[r²SCAN-D4//ωB97X-D3(BJ)] gas-phase dissociation SnMe3(NH2) → SnMe2(NH2) + CH3 (remark: not checked against measurements): bond dissociation energy at 0 K = 2.53 eV
[PBEsol on r²SCAN geometries] amorphous TiN with one added P atom, relaxed from the largest voids, mean over sites (remark: not checked against measurements; a learned potential made the glass): solution energy (against bulk P) = -0.41 eV
[DFT-PBEsol] rutile TiO2 with 3 Ga for Ti and 3 Ta for Ti in 8 formula units, one quasi-random cell, stress-free, space group Imm2, the ideal rutile cell's axes a ≤ b (remark: the same calculation in PBEsol on the r2SCAN+rVV10 structure missed its lab check; its symmetry isn't settled): optical permittivity along a = 5.47, optical permittivity along b = 5.47, optical permittivity along c = 5.93
[r²SCAN+rVV10] SiH3Cl adsorbed on Si(100)-(2×1), with one H on each dimer atom, coverage 0.85 per nm², intact: deformation energy of the surface = 0.00 eV, deformation energy of the adsorbate = 0.00 eV, interaction energy of the deformed adsorbate and surface = -0.26 eV, nonlocal dispersion term of the adsorption energy = -0.18 eV, zero-point energy change on adsorption = 0.03 eV, highest harmonic wavenumber of the adsorbate = 2253 cm-1
[r²SCAN + T-matrix and Boltzmann transport] wurtzite AlN (space group P63mc), Ti on Al's site, charge +1, no free-carrier scattering, 1e20 defects/cm³, averaged over directions (remark: this method missed its lab check on dopants that give free carriers; the defect's scattering is probably a little low): lattice thermal conductivity at 300 K (free paths limited by boundaries to 20 nm) = 32.0 W/(m K), lattice thermal conductivity at 300 K (free paths limited by boundaries to 100 nm) = 75.0 W/(m K), lattice thermal conductivity at 300 K (free paths limited by boundaries to 1000 nm) = 142 W/(m K)
[r²SCAN-D4//ωB97X-D3(BJ)] the gas-phase ion-pair formation e⁻ + MgI → Mg⁺ + I⁻ + e⁻ (remark: not checked against measurements): thermochemical threshold energy at 0 K = 6.60 eV
[DFT (LDA)] N-doped monoclinic ZrO₂ (P21/c) with N on 3.12% of anion sites and charge-compensating vacancies on 1.56% of O sites, stress-free, Zr32O61N2 cell (remark: not checked against measurements): energy relative to the polar Pca21 phase = -44.6 meV per formula unit
[B2GP-PLYP-D3(BJ)//ωB97X-D3(BJ)] gaseous HCS, name: thioformyl radical (remark: not checked against measurements; spin-contaminated): vertical electron affinity = 0.19 eV
[transition-state theory on HSE06-D3(BJ)//r²SCAN+rVV10] amorphous SiO₂ surface bearing 4.1 OH groups per nm², reaction O-H* + Ru(acac)3 → O-Ru(acac)2* + Hacac (Ru(acac)3 = tris(acetylacetonato)ruthenium) at a full inhibitor layer of (dimethylamino)trimethylsilane (bound by SiMe3(NMe2) + H* → SiC3H9* + C2H7N; 2.8 per nm²), 1.45 nm² cell, gas at 10 Pa (remark: not checked against measurements; from a constrained structure, not a true saddle; one patch of a glass that a learned potential made; the slab has a lower form; with estimated vibrations): log10 of the reaction probability per collision (250 °C) = -39.5
[r²SCAN on r²SCAN+rVV10 geometries] N_O substitutional defect at the 180° DW on (100) in tetragonal PbTiO₃, with a and b clamped to SrTiO3, charge -1, defect at (0.5, 0, 0.5) of the non-polar parent's cell, one defect per 65 Å² of wall (remark: not checked against measurements; uncorrected for its images' field, which can attract the wall): binding energy to the wall (positive if they attract) = 0.043 eV, size of its energy difference between the two domains = 0.001 eV
[DFT-r2SCAN] amorphous Ga2O3, Ga atom (bonded to 4 O; 2.71 Å from the defect) at interstitial H (charge +1; as a hydroxyl; nearest metals Ga at 2.4 Å, Ga at 2.5 Å, Ga at 2.6 Å, Ga at 2.7 Å and Ga at 3.2 Å) (remark: not checked against measurements; a learned potential made the glass; without the cell's charged background, about 0.2 eV higher per unit of positive charge; with the core hole its sign may differ): initial-state Ga 1s binding-energy shift (relative to its element's mean in the defect-free film) = 0.20 eV, initial-state Ga 1s binding-energy shift (relative to the same atom without the defect) = 0.23 eV
[LAK on r²SCAN geometries] non-crystalline InGaZnO₄, O atom (bonded to 3 In; 3.96 Å from the defect) at interstitial H (charge -1; as a hydroxyl; nearest metals Zn at 2.3 Å, Ga at 2.3 Å, In at 2.6 Å, Ga at 2.7 Å and Ga at 3.2 Å) (remark: such values missed their lab check; a learned potential made the glass; it may ionize in a larger cell; metals trap two of the electrons, and in HSE06 such forms are almost never as stable as charge +1; includes a lasting rearrangement of the glass; the sign means little, as η is near 1): quadrupole coupling C_Q of ¹⁷O = 4.19 MHz